Computed values

Formula  Symmetry  Functional  Maximum absolute local magnetic moment on Co (atomic-sphere integration) [Bohr magnetons]  Maximum absolute local magnetic moment on O (atomic-sphere integration) [Bohr magnetons]
Sr<sub>2</sub>AcCoO<sub>5</sub>  I4/mcm  HSE06  2.82  0.20